Calculated properties

crystal & symmetry & method & result \\
\hline
USCl$_{9}$ & P2$_{1}$2$_{1}$2$_{1}$ & r2SCAN+rVV10 & mean Bader charge (U) 2.50 e; mean Bader charge (S) 1.00 e; mean Bader charge (Cl) -0.39 e \\
lithium silver fluoride (LiAg$_{5}$F$_{6}$) & C2/m & r²SCAN & mean Bader charge (Li) 0.92 e; mean Bader charge (Ag) 0.73 e; mean Bader charge (F) -0.76 e \\
Na$_{5}$Ho$_{4}$Si$_{4}$O$_{16}$F & I-4 & r²SCAN & mean Bader charge (Na) 0.89 e; mean Bader charge (Ho) 2.25 e; mean Bader charge (Si) 3.30 e; mean Bader charge (O) -1.61 e; mean Bader charge (F) -0.85 e \\
NiGa(BO$_{3}$)$_{2}$ & P-1 & r2SCAN+U & mean Bader charge (Ni) 1.55 e; mean Bader charge (Ga) 2.07 e; mean Bader charge (B) 2.42 e; mean Bader charge (O) -1.41 e \\
Pd2Pt3In2 & C2/m & r²SCAN & mean Bader charge (Pd) -0.24 e; mean Bader charge (Pt) -0.46 e; mean Bader charge (In) 0.92 e \\
C$_{11}$H$_{12}$ClN & P2$_{1}$ & r2SCAN+rVV10 & mean Bader charge (C) -0.01 e; mean Bader charge (H) 0.17 e; mean Bader charge (N) -1.16 e; mean Bader charge (Cl) -0.76 e \\
NH4(C2HO4)(C2H2O4)·2H2O & P-1 & r2SCAN+rVV10 & mean Bader charge (C) 1.75 e; mean Bader charge (H) 0.60 e; mean Bader charge (O) -1.25 e; mean Bader charge (N) -1.18 e \\
Sr-Cu-Ga compound Sr$_{3}$Cu$_{4}$Ga$_{4}$ & Immm & r²SCAN & mean Bader charge (Sr) 1.37 e; mean Bader charge (Cu) -0.54 e; mean Bader charge (Ga) -0.49 e \\
LaTb3Cr4O12 & Pm & r2SCAN+U & mean Bader charge (La) 2.13 e; mean Bader charge (Tb) 2.20 e; mean Bader charge (Cr) 1.85 e; mean Bader charge (O) -1.34 e \\
zirconium oxide (Zr$_{2}$O) & P-3m1 & r²SCAN & mean Bader charge (Zr) 0.75 e; mean Bader charge (O) -1.51 e \\
CeCuInS3 & Cmcm & r²SCAN & mean Bader charge (Ce) 1.91 e; mean Bader charge (Cu) 0.47 e; mean Bader charge (In) 0.74 e; mean Bader charge (S) -1.04 e \\
La8C3NCl4 & R-3m & r²SCAN & mean Bader charge (La) 1.46 e; mean Bader charge (C) -2.09 e; mean Bader charge (N) -1.87 e; mean Bader charge (Cl) -0.88 e \\